CrO2F2 (space group P21/c) by r²SCAN+rVV10 -> bulk modulus 21 GPa
triclinic Mn5Sn(PO4)6 (space group P1) by r²SCAN+U -> bulk modulus 134 GPa
tetragonal ordered Sn0.5Ge0.5O2 (space group I41md) by r2SCAN -> bulk modulus 218 GPa
ReTe2 (space group P-1) by r²SCAN+rVV10 -> bulk modulus 44 GPa